DFT results

Task: estimate the r2SCAN on r2SCAN+rVV10 geometries result for an O atom (in C6H18N3O3Sn; bonded to 2 O) of the adsorbed product of the step O-Sn(NMe2)3* + O3 → O-Sn(NMe2)2(NMeCH2-OOOH)* (earlier: Sn(NMe2)4 binds at O-H and loses NMe2 as HNMe2) on α-cristobalite SiO$_{2}$ (101) with silanol number α$_{OH}$ = 4.9 nm⁻² (single silanols) (coverage 0.61 per nm²) (remark: the product may have lower forms).
Answer: ground-state Bader charge of O -0.09 e

Task: estimate the r²SCAN result for Rh$_{Hf}$ in monoclinic HfO$_{2}$ (charge -3, atom: O with 2 Hf at 2.01 to 2.10 Å and 1 Rh at 2.10 Å, 2.1 Å from the defect).
Answer: ground-state Bader charge of O -1.23 e and change in O Bader charge relative to the perfect crystal 0.06 e

Q: What does r2SCAN on r2SCAN+rVV10 geometries give for an O atom (bonded to H and C; accepting an H bond from O, donating an H bond to O) of intact adsorbed hexafluoroacetylacetone (enol) on TiN(111) with a mixed O/OH termination (O:OH = 2:1) filling all sites of the next N layer (coverage 1.08 per nm²) (remark: an idealized termination; a bond of the surface opens)?
A: The ground-state Bader charge of O is -1.22 e, the Q$_{Bader}$ of O (final state, incl. core-hole charge) is -0.76 e and the change in adsorbate Bader electron population from the ground state to the core-hole state (overestimates electron transfer) is 0.47.

Task: estimate the r²SCAN result for La$_{Al}$ in sapphire (Al$_{2}$O$_{3}$) (charge 0).
Answer: mean QTAIM charge q(O) of 3 atoms 2.1 Å from the centre of the defect -1.58 e, mean QTAIM charge q(O) of 3 atoms 2.5 Å from the centre of the defect -1.62 e, mean QTAIM charge q(O) of 3 atoms 2.9 Å from the centre of the defect -1.67 e, mean QTAIM charge q(Al) of 3 atoms 3.0 Å from the centre of the defect 2.51 e, mean QTAIM charge q(O) of 3 atoms 3.1 Å from the centre of the defect -1.67 e and Al Bader charge (one atom, 3.1 Å from the defect center) 2.51 e

Task: estimate the r²SCAN result for the H$_{i}$-Ga$_{Sn}$ associate in tetragonal rutile SnO$_{2}$ (charge 0).
Answer: O Bader charge (one atom, 1.3 Å from the defect center) -1.30 e, mean QTAIM charge q(O) of 2 atoms 1.9 Å from the centre of the defect -1.29 e, mean QTAIM charge q(O) of 2 atoms 2.5 Å from the centre of the defect -1.29 e, O Bader charge (one atom, 2.8 Å from the defect center) -1.30 e, O Bader charge (one atom, 2.9 Å from the defect center) -1.29 e and mean QTAIM charge q(Sn) of 2 atoms 3.1 Å from the centre of the defect 2.57 e

Task: estimate the r²SCAN result for the V$_{In}$-N$_{O}$ associate in InGaZnO$_{4}$ (P2/m) (Ga and Zn ordered in rows, charge +2, on the In site with 6 O at 2.15 to 2.21 Å and the O site with 1 Ga at 1.94 Å and 3 In at 2.21 to 2.23 Å, atom: O with 1 N at 1.27 Å and 2 In at 2.38 to 2.45 Å, 1.3 Å from the defect).
Answer: ground-state Bader charge of O -0.69 e and change in O Bader charge relative to the perfect crystal 0.59 e

Task: estimate the r2SCAN on r2SCAN+rVV10 geometries result for an O atom (bonded to 3 W of the surface) of reacted MoOCl4 (split into Cl2Mo (on W), O (on W) and 2 × Cl (on W)) on bare W(110) (coverage 0.88 per nm²) (remark: other products may be lower).
Answer: ground-state Bader charge of O -1.15 e, Q$_{Bader}$ of O (final state, incl. core-hole charge) -0.78 e and change in adsorbate Bader electron population from the ground state to the core-hole state (overestimates electron transfer) 0.67

Task: estimate the r2SCAN on r2SCAN+rVV10 geometries result for an O atom (in MoO2; bonded to Mo; one of 2 alike) of the adsorbed product of the step O-H* + O-MoO2Cl* → (O)2MoO2* + HCl (earlier: MoO2Cl2 binds at O-H and loses Cl as HCl) on Si(100)-(2×1), with one OH and one H on each dimer, and every OH on the same side of the row (coverage 0.85 per nm²) (remark: the product may have lower forms).
Answer: ground-state Bader charge of O -0.80 e